Crystal & Case & Theory & Remark & Result \\
\hline
a-InGaZnO$_{4}$ model prepared by cooling at 3 K/ps & O atom (neighbours Ga at 1.81 Å (which has 3 O), Zn at 1.89 Å (4 O), In at 2.16 Å (6 O); 2.97 Å from the defect) at an O vacancy (charge +1; the missing O was bonded to 1 In, 1 Ga and 2 Zn; nearest metals Ga at 1.8 Å, Zn at 2.1 Å, Zn at 2.5 Å, In at 2.6 Å and Ga at 3.5 Å) & LAK on r2SCAN geometries & a learned potential made the glass; it may ionize in a larger cell; this form is never the stable one in HSE06 & s-projected atomic spin population (PAW sphere) 0.005 electrons; p-orbital spin population in the atom's PAW sphere 0.047 electrons \\
amorphous In-Ga-Zn oxide (In:Ga:Zn = 1:2:1) & Zn atom (neighbours O at 1.92, 2.02, 2.05 and 2.43 Å; H at 1.70 Å; nearest metal Ga at 3.13 Å; 1.7 Å from the defect) at interstitial H (charge 0; as H on metal; nearest metals Zn at 1.7 Å, Ga at 2.5 Å, Ga at 2.8 Å, Ga at 2.9 Å and In at 2.9 Å) & HSE06 on r2SCAN geometries & a learned potential made the glass; this form is never the stable one in HSE06 & s-projected atomic spin population (PAW sphere) 0.010 electrons; p-orbital spin population in the atom's PAW sphere 0.026 electrons; n$_{d}$↑ − n$_{d}$↓ in the atom's PAW sphere 0.062 electrons \\